DFT results

Co2LiSn (Fm-3m) | PET-OMat-S (machine-learned potential) | arithmetic mean of the Voigt and Reuss shear moduli 59.33 GPa | VRH Young's modulus 153.0 GPa | c$_{11}$ 168.6 GPa | c$_{12}$ 97.56 GPa | c$_{44}$ 83.66 GPa | VRH Poisson's ratio 0.290